- KV(HPO4)(PO4) in #7: hybrid DFT (HSE06) HSE06 band gap 2.98 eV
- MgCuSb in Pnma, (410) surface: DFT (r2SCAN) specific surface energy 0.56 J/m2
- hcp Tm in P63/mmc, (10-12) surface: r2SCAN+rVV10 specific surface energy 1.37 J/m2
- BaAu2SiSe4 in I222, (010) surface: r2SCAN+rVV10 specific surface energy 0.29 J/m2
- Zr4Co2In5 in #10: Meep, on r2SCAN extinction ratio of the wire-grid polariser at a wavelength of 365 nm 35.7 dB, wire-grid polarizer transmittance at 365 nm 65 %
- Sr2La2O5 in C2/c, temperature: 300: derived from AMSET without the carriers' screening of phonons (r2SCAN's bands fitted to HSE06's, with spin-orbit coupling), and from the phonons' Boltzmann equation (r2SCAN) figure of merit zT at 600 K and optimal electron doping, with κ_l scaled from its 300 K value 0.052
- Y2Hf2N3 in #166: DFT (r2SCAN) decomposition energy ΔE_d (compound minus competing phases) 40 meV per atom, crystal binding energy relative to isolated atoms 6.72 eV atom⁻¹, total density of states (TDOS) at E_F 0.32 per eV per atom
- HfZrO4 in #14, (11-1) face: r2SCAN+rVV10 ionization energy 7.19 eV
- RbTlO2 in #166: hybrid DFT (HSE06) computed E_g^dir 2.17 eV
- CdI2-type SnSe2: HSE06+D3 computed bandgap 1.11 eV; vs observed: band gap 0.97 eV (trigonal)
- CdGa4As4S in #8, gap: own, wavelength: 589, thickness: 500: r2SCAN with independent particles and r2SCANh's gap polarization anisotropy of the absorption onset 0.13 eV, absorption coefficient at 589 nm 4.28 per μm, maximum theoretical power conversion efficiency (PCE) of a solar absorber layer 500 nm thick 28.1 %, high-frequency dielectric constant ε_∞ in the independent-particle approximation 9.36
- Cu2CdGeSe3S in #8: DFT (r2SCAN) phonon thermal conductivity κ_ph in the direction where it is highest, from the Boltzmann equation with r2SCAN at 300 K 4.40 W/mK